Calculated properties

[r2SCAN+rVV10] one Al atom on a substrate-free GaSe single layer with an isolated Se vacancy in the uppermost Se plane (remark: this method missed its lab check; a lower state that displaces an atom of the sheet isn't counted): Eb at the lowest-energy site, relative to the free atom (positive = bound) = 2.90 eV, energy of the Al atom at its global minimum site, bulk Al as reference = 0.83 eV, ΔE_min (ref. adatom on pristine sheet) = -2.11 eV
[r2SCAN+rVV10] one Sn atom on free-standing monolayer 1H-WSe2 with one Se vacancy in the upper face (remark: this method missed its lab check): Eb at the lowest-energy site, relative to the free atom (positive = bound) = 3.22 eV, ETS − E_free atom for penetration through the sheet = 3.14 eV, energy of the Sn atom at its global minimum site, bulk Sn as reference = 0.17 eV, transition-state energy for passing through the sheet, relative to bulk Sn = 6.53 eV, ΔE_min (ref. adatom on pristine sheet) = -2.24 eV, energy relative to an adatom on the pristine sheet at the transition state for passing through = 4.12 eV